Formula, Case, Functional, Remark, E_TS − E(separated reactants) [eV], Activation barrier relative to the adsorbed state [eV], "ΔE_TS, inhibited minus uninhibited surface, each at its best site [eV]"
bare Ru(0001) slab, "reaction Hf(NMe2)4 → C8H23HfN4* + H* (by C-H scission; Hf(NMe2)4 = tetrakis(dimethylamido)hafnium) at a full inhibitor layer of isopropanol (bound by iPrOH → C3H7O* + ½ H2; 3.8 per nm²), supercell area of 1.57 nm²", r²SCAN+rVV10, "not checked against measurements; an unconfirmed saddle; the inhibitors move aside, over an unknown barrier", 0.49, 1.13, 4.07